DFT results

With PBEsol ΔSCF on r²SCAN+rVV10 geometries, we obtain for a C atom (in C6H19N3Sb; bonded to 3 H and N; C-N 1.48 Å; one of 2 alike) of reacted Sb(NMe2)3 (turned into C6H19N3Sb (with H from the slab, on O)) on α-cristobalite SiO₂(101) surface with 4.9 single silanol groups per nm² (adsorption density 0.61 nm⁻²) (remark: not checked against measurements; other products may be lower; less sure, as electrons probably drifted into a level that the hole pulls down) a core-level C 1s binding-energy shift (relative to C bonded to 3 H and N in gaseous Sb(NMe2)3) of 0.74 eV. Calculations on Cu substituting for Co at the coincidence interface of Si-terminated CoSi2(111) with Ta-terminated WC-type TaN(0001) (one impurity atom per 0.86 nm², near-coincidence match of 7:12 surface cells, in-plane rotation 10.9°, misfit accommodated by straining TaN -2.2% and -2.2%) with RPBE (remark: not checked against measurements; an idealized interface, with no sites tried inside the TaN) yield a segregation energy from a substitutional site in bulk CoSi2 (negative if bound) (most stable site) of -0.01 eV. With PBEsol on r²SCAN geometries, we obtain for substitutional Ir on the Ta site in amorphous Ru₅₀Ta₅₀ (mean value over the sites sampled) (remark: not checked against measurements; a learned potential made the glass; only 2 sites gave a value) a substitution energy (against bulk Ir and bulk Ta) of -0.12 eV. With PBEsol (partly with r²SCAN force constants) + T-matrix and Boltzmann transport, we obtain for Mo replacing Zn in wurtzite ZnO (P6₃mc) (charge state +4, free-carrier scattering neglected, defect concentration 1 × 10²⁰ cm⁻³) (remark: the same calculation in r2SCAN missed its lab check on dopants that give free carriers; the defect's scattering is probably a little low; the change in the bonds probably reaches beyond the atoms calculated; rough, as a distortion around the defect is nearly unstable) a lattice thermal conductivity at 300 K (perpendicular to c) of 16.6 W/(m K) and a lattice thermal conductivity at 300 K (along c) of 17.7 W/(m K). With r²SCAN+rVV10, we obtain for copper adatom on a free-standing trigonal-prismatic (2H) MoS₂ monolayer (remark: not checked against measurements) a binding energy of the free neutral atom to the sheet (positive if bound) of 1.79 eV. With PBE0-D3(BJ)//ωB97X-D3(BJ), we obtain for the gas-phase dissociation CHF=CH → CHF + CH (parent molecule: 2-fluorovinyl radical) (remark: not checked against measurements) a bond dissociation energy at 0 K of 6.77 eV. Calculations on an isolated system of one neutral silver atom and one neutral lead atom (most stable electronic state found, E = 0 for the dissociated atoms) with scalar-relativistic r²SCAN (remark: not checked against measurements; lacks spin-orbit coupling, which matters here) yield an interaction energy (1.2 Å apart) of 139.7 eV, an interaction energy (1.3 Å apart) of 90.55 eV, an interaction energy (1.4 Å apart) of 58.32 eV, an interaction energy (1.5 Å apart) of 37.42 eV, an interaction energy (1.6 Å apart) of 23.82 eV and an interaction energy (1.8 Å apart) of 8.869 eV. With ωB97X-D3(BJ), we obtain for the transition state (TS) of MoCl₅(g) + HOSiH₂OSiH₂OH(g) → Mo(OSiH₂OSiH₂OH)Cl₄(g) + HCl(g) (doublet path; second reactant: a molecular model of a pair of neighbouring silanols; surface modeled: silica) a Mo-Cl distance (breaking bond) of 2.60 Å, a Mo-Cl Mayer bond order (breaking bond) of 0.60, a H-O distance (breaking bond) of 1.29 Å, a H-O Mayer bond order (breaking bond) of 0.31, a Mo-O distance (forming bond) of 1.96 Å and a Mo-O Mayer bond order (forming bond) of 0.69.